Simulation summary

Ga1 Hf2 (I4/mcm, No. 140) by DFT-r2SCAN => Bader volume averaged over Hf sites 18.8 Å3, Bader volume averaged over Ga sites 21.2 Å3
Li3Zn(CO3)(PO4) (P21) by DFT-r2SCAN => conduction-band effective mass 0.64 m0
K4Ta2O7 (C2/m) by DFT-r2SCAN => E_form -2.5 eV/atom
Au6 Ba2 Pd1 Pt1 (C2/m, No. 12) by DFT-r2SCAN => number of electrons in occupied 5d states per Au atom 9.8, EF-referenced center of mass of the occupied Au 5d partial DOS -4.44 eV
Mn1 O3 V1 (Cmcm, No. 63) by r2SCAN+U shifted to the HSE06 gap => direct-transition absorption onset at α = 1 × 10⁴ cm⁻¹ 3.54 eV, theoretical absorption edge offset above Eg 0.20 eV, direct-transition absorption onset at α = 10 × 10⁴ cm⁻¹ 3.69 eV, linear absorption coefficient (direct transitions, 589 nm) 0.00 per μm, limiting efficiency of a 0.5-micrometre-thick solar cell based on the direct absorption spectrum 1.1 %
lanthanum chloromolybdate (P2_1/c, No. 14) by DFT-r2SCAN => NN Mo–O separation 1.75 Å, NN La–O separation 2.48 Å, NN La–Cl separation 3.01 Å
Ge3 O12 Sb4 (I-43d, No. 220) by DFT-r2SCAN => bulk/shear modulus ratio 0.97, longitudinal wave velocity 4.13 km s⁻¹, transverse acoustic velocity 2.72 km s⁻¹, average speed of sound 2.97 km s⁻¹, ΘD 355 K, κL,min 0.86 W m-1 K-1
Ba2 Mg1 Se3 (Pnma, No. 62) by r2SCAN+rVV10 => mean net atomic charge of Ba from Bader analysis 1.45 e, mean net atomic charge of Mg from Bader analysis 1.63 e, mean net atomic charge of Se from Bader analysis -1.51 e
Cs2 O12 Te3 U1 (R-3m, No. 166) by DFT-r2SCAN => net magnetic moment μ 0.1 μB per atom
La2Pt4AlSi3 (P-4m2) by DFT-r2SCAN => imaginary part of the interband dielectric function at 0.5 eV 66, imaginary part of the interband dielectric function at 0.75 eV 45, imaginary part of the interband dielectric function at 1 eV 32, imaginary part of the interband dielectric function at 1.25 eV 21, imaginary part of the interband dielectric function at 1.5 eV 15, imaginary part of the interband dielectric function at 2 eV 10
Ca2 Ni1 Pd3 Sn4 (P-4m2, No. 115) by DFT-r2SCAN => E_form -0.6 eV/atom
Cu(H2PO2)2 (P21/c) by r2SCAN+rVV10 => number of electrons in occupied 2p states per O atom 5.0, band center ε_2p − E_VBM of occupied O states -3.47 eV